Calculated properties

According to r2SCAN+rVV10//rev-vdW-DF2, the reaction TiNF3* + H* → TiNF2* + HF* on the N/Ti-terminated TiN(100) surface (remark: the same calculation in rev-vdW-DF2 missed its lab check; freeing the products takes more than this barrier; a reactant or product has no intact minimum) has an activation barrier from the separately adsorbed reactants of 1.92 eV.
According to hybrid DFT (HSE06), interstitial H near SiO2 on Si-strained Si0.75Ge0.25(110) (0.6 Å into the Si0.75Ge0.25 from interface 2, bonded to 1 O at charge +1, bonded to 1 Si at charge -1) (remark: one site in one model; its depth differs with its charge; this method missed its lab check) has a transition level above valence band of Si0.75Ge0.25 (+1/-1) of 0.60 eV, a transition level below conduction band of Si0.75Ge0.25 (+1/-1) of 0.29 eV, a transition level above valence band of amorphous SiO2 (+1/-1) of 4.47 eV and a transition level below conduction band of amorphous SiO2 (+1/-1) of 3.00 eV.
According to r2SCAN+rVV10, HfCl4 on the fully Si–Cl terminated Si(111) surface (molecularly adsorbed at 0.87 per nm²) (remark: not checked against measurements) has an adsorption energy (negative if bound) of -0.34 eV.
According to r2SCAN+rVV10//rev-vdW-DF2, surface-bound Ti(C2H5)Br3 on aluminum-terminated Al3Ti(110) (remark: the same calculation in rev-vdW-DF2 missed its lab check) has a formation energy (against Ti(s), HBr(g), CH4(g) and H2(g)) of -4.74 eV.
At the hybrid DFT (HSE06) level, Sc_Mo defect in a free-standing 2H-MoTe2 monolayer (remark: such values missed their lab check) shows a transition level above valence band (-1/-2) of 1.40 eV, a transition level below conduction band (-1/-2) of 0.17 eV and a transition level relative to the vacuum level (-1/-2) of -3.82 eV.
At the DFT (r2SCAN) level, the 13 O atoms (those within 4 Å of the defect) at interstitial H (charge -1; as H on metal; nearest metals In at 1.8 Å, In at 2.0 Å, Ga at 3.3 Å, Ga at 3.4 Å and Ga at 3.5 Å) in amorphous In-Ga-O with In:Ga = 3:1 (remark: not checked against measurements; a learned potential made the glass; usually not the lowest form at this charge; includes a lasting rearrangement of the glass; without the cell's charged background, about 0.2 eV higher per unit of positive charge) shows a mean initial-state O 1s binding-energy shift (relative to the same atoms without the defect) of -0.09 eV.
According to harmonic transition-state theory on RPBE//rev-vdW-DF2, dissociation of adsorbed CH2CHCH into CHCHCH* and H* on Si-terminated NiSi2(111) has a log10 of the forward rate constant in s⁻¹ (200 °C) of 0.0, a log10 of the forward rate constant in s⁻¹ (300 °C) of 2.2, a log10 of the forward rate constant in s⁻¹ (400 °C) of 3.8 and a log10 of the backward rate constant in s⁻¹ (300 °C, per site at unit coverages) of 5.5.
According to r2SCAN+rVV10 + harmonic transition-state theory on rescaled r2SCAN geometries and vibrations, migration of the boron interstitial in TaN (P-6m2, no. 187) (B on the N site with that atom kicked out in the ground state, along the fastest diffusion direction, in the (001) plane) (remark: not checked against measurements; the path seems to pass a lower site, so the real barrier is higher; most of the impurity would be trapped at vacancies, so a measured diffusivity would be lower; reaching this path from the most stable site may cost more) has a log10 of the diffusivity in m²/s (100 °C) of -14.4, a log10 of the diffusivity in m²/s (400 °C) of -11.0, a log10 of the diffusivity in m²/s (800 °C) of -9.5, an activation energy of diffusion (Arrhenius slope at 400 °C) of 0.56 eV and a log10 of the diffusion prefactor D0 in m²/s (400 °C) of -6.8.